The (001) surface of Fe3Co2 [I4/mmm] (7.0 Å film) was studied in PBEsol, where its net spin moment equals 2.45 μB per atom.
A (010)-oriented surface of CoNiCu [Imm2, #44] (d_slab = 7.0 Å) was studied in PBE, where its net spin moment equals 0.78 μB per atom.
Within revPBE, the (100) surface of CoCuO4 [Cmmm] (6.0 Å film) (remark: doubtful: the run may have ended in a false, metastable or unconverged electronic or spin state) is found to have a net spin moment of 0.12 μB per atom.
Within LDA, V3IrO8 [P2/m, #10] is found to have a net spin moment of 0.14 μB per atom.